Calculated properties

YAu3Zn2 in P63/mmc was studied in DFT (r2SCAN), where its plasma frequency ω_p equals 5.65 eV, its RMS Fermi velocity equals 7.85 ×10⁵ m/s, its ρλ equals 12.7 ×10⁻¹⁶ Ω m², its smallest principal plasma frequency equals 5.59 eV, its largest principal plasma frequency equals 5.76 eV and its resistivity × MFP along the best axis equals 11.8 ×10⁻¹⁶ Ω m².

Sr2Au in Pnma, orthorhombic was studied in DFT (r2SCAN), where its plasma frequency ω_p equals 2.26 eV, its RMS Fermi velocity equals 2.97 ×10⁵ m/s, its ρλ equals 31.6 ×10⁻¹⁶ Ω m², its smallest principal plasma frequency equals 1.93 eV, its largest principal plasma frequency equals 2.60 eV and its resistivity × MFP along the best axis equals 25.6 ×10⁻¹⁶ Ω m².